[optB88-vdW//r2SCAN+rVV10] amorphous SiO2 with 4.1×10¹⁴ OH/cm², reaction O-H* + RuO4 → O-RuO3(OH)* at a full inhibitor layer of CF3COOH (bound by CF3COOH + OH* → C2O2F3* + H2O; 3.4 per nm²), 1.45 nm² cell (remark: not checked against measurements; one patch of a glass that a learned potential made; the slab has a lower form): transition-state energy (relative to the separated reactants) = 1.34 eV, activation barrier (from the adsorbed state) = 1.83 eV, shift of the transition-state energy by the inhibitor (inhibited less uninhibited surface, each at its best site) = 0.80 eV, reaction energy (from the separated reactants to the adsorbed products) = 1.26 eV
[r2SCAN+rVV10] bare Cu(111), reaction C5HF6O2* + H2O → Hhfac + OH* at a full inhibitor layer of hexafluoroacetylacetone (enol) (bound by Hhfac → C5HO2F6* + ½ H2; 2.7 per nm²), 1.48 nm² cell (remark: this method missed its lab check on layers' densities and losses): transition-state energy (relative to the separated reactants) = 0.13 eV, reaction energy (from the separated reactants to the adsorbed products) = 0.04 eV, reaction energy (from the separated reactants to the separated products) = 0.79 eV, desorption energy of the gaseous product = 0.74 eV
[rev-vdW-DF2//r2SCAN+rVV10] clean (100)-oriented TiN surface, reaction [C2H3O2]* + MoCp2H2 → H* + [C2H3O2]MoH(C5H5)2* (MoCp2H2 = bis(cyclopentadienyl)dihydridomolybdenum) at a full inhibitor layer of acetic acid (bound by AcOH → C2H3O2* + ½ H2; 5.6 per nm²), less one molecule per cell,, 1.78 nm² cell (remark: not checked against measurements; from a constrained structure, not a true saddle; the constraint may raise the top): transition-state energy (relative to the separated reactants) = 2.64 eV, activation barrier (from the adsorbed state) = 3.64 eV
[rev-vdW-DF2//r2SCAN+rVV10] amorphous Si3N4 with 4.3 NH2 and 4.3 NH per nm², reaction Ru(tmm)(CO)3 → Ru(tmm)(CO)2* + CO (Ru(tmm)(CO)3 = tricarbonyl(trimethylenemethane)ruthenium) at a full inhibitor layer of methanesulfonic acid (bound by MeSO3H + NH2* → CH3SO3* + NH3; 3.4 per nm²), less one molecule per cell,, 1.16 nm² cell (remark: not checked against measurements; an unconfirmed saddle; its edge-sharing tetrahedra may be unusually reactive; one patch of a glass that a learned potential made; the slab has a lower form): transition-state energy (relative to the separated reactants) = 1.43 eV, activation barrier (from the adsorbed state) = 2.02 eV, shift of the transition-state energy by the inhibitor (inhibited less uninhibited surface, each at its best site) = 0.45 eV
[optB88-vdW//r2SCAN+rVV10] amorphous HfO2 with 6.7×10¹⁴ OH/cm², reaction O-H* + Ru(EtCp)2 → O-Ru(EtCp)* + EtCpH (Ru(EtCp)2 = bis(ethylcyclopentadienyl)ruthenium) at a full inhibitor layer of acetylacetone (enol) (bound by Hacac + OH* → C5H7O2* + H2O; 3.3 per nm²), less one molecule per cell,, 1.19 nm² cell (remark: not checked against measurements; a higher saddle may lie on the way; from a constrained structure, not a true saddle; one patch of a glass that a learned potential made): transition-state energy (relative to the separated reactants) = 2.06 eV, shift of the transition-state energy by the inhibitor (inhibited less uninhibited surface, each at its best site) = 1.65 eV
[rev-vdW-DF2//r2SCAN+rVV10] Ru(0001) (clean surface), reaction HfCp(NMe2)3 → C11H22HfN3* + H* (by C-H scission; HfCp(NMe2)3 = (cyclopentadienyl)tris(dimethylamido)hafnium) at a full inhibitor layer of iodoethane (bound by EtI → C2H4* + I* + ½ H2; 2.5 per nm²), less one molecule per cell,, 1.57 nm² cell (remark: not checked against measurements): transition-state energy (relative to the separated reactants) = -0.81 eV, activation barrier (from the adsorbed state) = 0.97 eV, shift of the transition-state energy by the inhibitor (inhibited less uninhibited surface, each at its best site) = 1.53 eV, reaction energy (from the separated reactants to the adsorbed products) = -1.41 eV
[rev-vdW-DF2//r2SCAN+rVV10] W(110) (clean surface), reaction [C4H10O3P]H* + HfCp(NMe2)3 → [C4H10O3P]Hf(C5H5)(NMe2)2* + HNMe2 (HfCp(NMe2)3 = (cyclopentadienyl)tris(dimethylamido)hafnium) at a full inhibitor layer of butylphosphonic acid (bound by BuPO3H2 → PC4H10O3* + ½ H2; 5.4 per nm²), less one molecule per cell,, 1.48 nm² cell (remark: not checked against measurements; a higher saddle may lie on the way; an unconfirmed saddle; the reference layer relaxed to a lower form): transition-state energy (relative to the separated reactants) = 1.09 eV, activation barrier (from the adsorbed state) = 1.59 eV
[HSE06-D3(BJ)//r2SCAN+rVV10] amorphous Ta2O5 with 4.7×10¹⁴ OH/cm², reaction O-H* + MoO2Cl2 → O-MoO2Cl* + HCl at a full inhibitor layer of acetic acid (bound by AcOH + OH* → C2H3O2* + H2O; 3.9 per nm²), less one molecule per cell,, 1.27 nm² cell (remark: not checked against measurements; from a constrained structure, not a true saddle; one patch of a glass that a learned potential made; the slab has a lower form): transition-state energy (relative to the separated reactants) = -0.46 eV, activation barrier (from the adsorbed state) = 1.45 eV, shift of the transition-state energy by the inhibitor (inhibited less uninhibited surface, each at its best site) = 0.92 eV
[HSE06-D3(BJ)//r2SCAN+rVV10] hydroxylated monoclinic ZrO2 (-111) surface with a bridging OH density of 4.5 nm⁻², reaction Mo(NMe2)4 → Mo(NMe2)3* + NMe2* (with further changes of bonds; Mo(NMe2)4 = tetrakis(dimethylamido)molybdenum), 1.33 nm² cell (remark: r2SCAN+rVV10 missed its lab check on barriers; a lower path may exist; its electronic state is in doubt): transition-state energy (relative to the separated reactants) = -0.42 eV
[optB88-vdW//r2SCAN+rVV10] amorphous Al2O3 with 7.2×10¹⁴ OH/cm², reaction [C6H6N]* + MoOCl4 → Cl* + [C6H6N]MoOCl3 at a full inhibitor layer of aniline (bound by aniline + OH* → C6H6N* + H2O; 4.5 per nm²), less one molecule per cell,, 1.11 nm² cell (remark: not checked against measurements; from a constrained structure, not a true saddle; one patch of a glass that a learned potential made; the slab has a lower form): transition-state energy (relative to the separated reactants) = -0.43 eV, activation barrier (from the adsorbed state) = 0.84 eV
[rev-vdW-DF2 on r2SCAN+rVV10 geometries] hydrogenated amorphous silicon carbon nitride (SiCN:H) with 39 at.% H (model composition Si36N22C28H54), reaction Si-H + HBr → Si-Br + H2 of one molecule with one Si-H bond, at one 1.5 Å bond picked for a low transition state, with the attacked Si bonded to 1 H, 1 N and 2 C, and the leaving H to 1 Si (remark: barely checked against measurements; the glass is a bond-switching model; probably about 0.2 eV too low, to judge by coupled cluster on molecules; the highest of 2 saddles): transition-state energy (relative to the free gas and the empty glass) = 0.32 eV, activation barrier (from the molecule's lowest state beside the bond) = 0.66 eV